First-principles data

crystal  symmetry  case  theory  remark  result
Cl-covered Ge(111)  -  reaction SiH4(g) + Cl* → SiH3* + HCl(g) (exchange with a surface group; the two bonds swap partners) at a surface Ge atom, 1.25 nm² cell  r²SCAN+rVV10  -  length of the new Si-Ge bond in the product 2.41 Å
the reaction NH3* → NH2* + H* on Ru(0001) precovered with 1.3 dmpd per nm²  -  1.59 nm² cell, dmpd: 2,4-dimethylpentadienyl  harmonic transition-state theory on r²SCAN+rVV10//rev-vdW-DF2  the same calculation in rev-vdW-DF2 missed its lab check on clean surfaces' barriers; any barrier to entering the layer is left out  log10 of the reaction probability per collision from the gas (300 °C, if the layer doesn't block it) -2.8
HfZrO4  Pc  Pt on Hf's site, net spin 0 μB at charge 0 and 1 μB at charge -1  HSE06  the host also self-traps holes; such energies were too low in their lab check  vertical emission energy if radiative (hole capture at charge -1) 1.32 eV; vertical photoionization energy (hole release from charge 0) 4.73 eV
gas-phase dissociative electron attachment e⁻ + IrCp(SMe2) → Ir(SMe2)⁻ + Cp  -  -  r²SCAN-D4//ωB97X-D3(BJ)  not checked against measurements; a ground state's spin is unsure  thermochemical threshold energy at 0 K 2.91 eV
a-InGaZnO₄ obtained at a quenching rate of 3 K ps⁻¹  -  Ga atom (bonded to 4 O; 2.66 Å from the defect) at interstitial H (charge -1; as a hydroxyl; nearest metals Ga at 2.2 Å, In at 2.5 Å, Zn at 2.6 Å, Ga at 2.7 Å and Ga at 2.8 Å)  r2SCAN  such values missed their lab check; a learned potential made the glass; it may ionize in a larger cell; metals trap two of the electrons, and in HSE06 such forms are almost never as stable as charge +1; includes a lasting rearrangement of the glass  quadrupole coupling C_Q of ⁷¹Ga 12.6 MHz; field-gradient asymmetry η 0.29
AlN(0001), with NH2 on three in four of the top Al atoms and NH3 on the rest  -  reaction NH2* + BuSH → SBu* + NH3 (BuSH = butanethiol), 1.00 nm² cell, gas at 10 Pa  transition-state theory on rev-vdW-DF2//r²SCAN+rVV10  this method missed its lab check on sticking probabilities; the polar slab has an unscreened field; the saddle may be that of another motion  Arrhenius activation energy of the reaction from the adsorbed state (250 °C) 1.93 eV; log10 of the rate constant of the reaction from the adsorbed state in s⁻¹ (250 °C) -5.6; log10 of the reverse rate constant in s⁻¹ (250 °C) -2.6; log10 of the reaction probability per collision (250 °C) -19.1
corundum (Al₂O₃)  -  nitrogen at the oxygen position next to nitrogen at the oxygen position, charge +2, spin 1, about C1 symmetry, nucleus: Al with 5 O at 1.83 to 1.98 Å and 1 N at 2.12 Å, 2.9 Å from the atom with the most spin  r²SCAN on HSE06 geometries  -  quadrupole coupling eQVzz/h of ²⁷Al 4.71 MHz; net spin on the atom (in its Voronoi cell) 0.033 electrons
C(0001) (graphite)  -  one impact of a neutral 14 eV Ar atom, incident at 45° from the normal, on a line that passes 1.42 Å from C at the top and 0.43 Å from C at the top, slab at 0 K, depths below the host's highest atom, negative above it  r²SCAN molecular dynamics  one trajectory, not a mean  kinetic energy of the slab (at 1.3 fs) 0.00 eV; kinetic energy of the slab (at 9.2 fs) 0.00 eV; kinetic energy of the slab (at 17.2 fs) 0.04 eV; kinetic energy of the slab (at 25.7 fs) 0.49 eV; kinetic energy of the slab (at 31.5 fs) 1.43 eV; kinetic energy of the slab (at 35.7 fs) 2.24 eV
Si vacancy with added 2 H near the interface of SiO2 on 4H-SiC(11-20)  -  2.3 Å into the 4H-SiC from interface 1  r2SCAN  one site in one model; shallow levels aren't counted; a broken-symmetry spin state  stable charge with the Fermi level at the VBM of 4H-SiC 0.00 e; stable charge with the Fermi level at the CBM of 4H-SiC -2 e
the gas-phase reaction AlH2(dmap) → AlH(dmap) + H  -  dmap: 1-dimethylamino-2-propoxide  RPBE//PBE0-D3(BJ)  not checked against measurements  reaction enthalpy at 298 K 337.2 kJ/mol
the gas-phase dissociative electron attachment e⁻ + RuH2(CO)2 → RuH(CO)2 + H⁻  -  -  PBE0-D3(BJ)//ωB97X-D3(BJ)  not checked against measurements  thermochemical threshold energy at 0 K 2.23 eV
gaseous TaCl3Br  -  name: bromotrichlorotantalum  PBE0-D3(BJ)//ωB97X-D3(BJ)  not checked against measurements; a ground state's spin is unsure  adiabatic electron affinity 1.87 eV; anion vertical detachment energy 2.29 eV
a stack of α-In2Se3-type Ga2Se3 (fourfold side down), α-In2Se3-type Ga2Se3 (fourfold side up) and α-In2Se3-type Ga2Se3 (fourfold side down) (bottom to top) in AbBcA BcAaB AbBcA stacking  -  sites lettered from the bottom, anions in capitals  HSE06 on r²SCAN+rVV10 geometries  not checked against measurements  mean electrostatic potential at layer 2's atoms minus layer 1's (from the bottom) 7.0 mV; mean electrostatic potential at layer 3's atoms minus layer 2's (from the bottom) -8.8 mV
amorphous In-Ga-Zn oxide (In:Ga:Zn = 1:2:1)  -  Ga atom (bonded to 5 O; 3.45 Å from the defect) at interstitial H (charge +1; as a hydroxyl; nearest metals In at 2.5 Å, Ga at 2.5 Å, In at 2.6 Å, Ga at 3.0 Å and Ga at 3.0 Å)  r2SCAN  such values missed their lab check; a learned potential made the glass; includes a lasting rearrangement of the glass  quadrupole coupling C_Q of ⁷¹Ga -16.8 MHz; field-gradient asymmetry η 0.44
reaction [SiF₄(OH)₂]²⁻ + HF ⇌ [SiF₅(OH)]²⁻ + H₂O in aqueous solution  -  -  DLPNO-CCSD(T)/CBS//B3LYP-D4 plus ωB97M-V/SMD solvation with no outer waters  not checked against measurements, and ωB97M-V/SMD's mean absolute error on binding constants is 8.1 log units  log10 of the equilibrium constant at 25 °C 11.9
abstraction reaction AlH(CH₃)₂ + OH → Al(CH₃)₂ + H₂O in the gas phase  -  -  CCSD(T)//ωB97X-D3(BJ)  the same calculation in ωB97M-V missed its lab check on activation energies; the saddle lies below the separated products  activation enthalpy at 298 K (from separated reactants, doublet path) -152.3 kJ/mol